First-principles data

HSE06 with spin-orbit coupling where it matters, averaged at 300 K, over all directions predicts that Pt4SeS3 [P-4m2] has a mean hole mass in HSE06 of 0.70 mₑ.

r²SCAN+U predicts that Ni16MnSn15O48 [#146] has a bulk modulus of 184 GPa.